Calculated properties

Pt(MeCp)Me3 adsorbed on bare NiSi(010), in the setting Pnma, whose b is the shortest axis, intact molecule, surface coverage 0.89 nm^-2 | rev-vdW-DF2 (remark: may include a relaxation of the slab itself; partly dissociated, with a bond stretched by over 18%; the thin slab distorts; the surface is metastable, as it has a lower form; at best metastable, as a reacted form is lower in r2SCAN+rVV10) | length of the shortest adsorbate-to-surface Pt-Si bond 2.49 Å
Pt(CH₂CHCH₂)₂ on the Si-terminated PtSi(011) surface (axes b < a < c) | rev-vdW-DF2 | d(Pt_ads–Si_surf), shortest 2.38 Å | minimum Pt(ads)-Pt(surf) bond distance 2.89 Å | d(C_ads–Si_surf), shortest 1.90 Å | max. Pt-C bond length (adsorbate) 2.38 Å | longest C-C bond length in the adsorbate 1.50 Å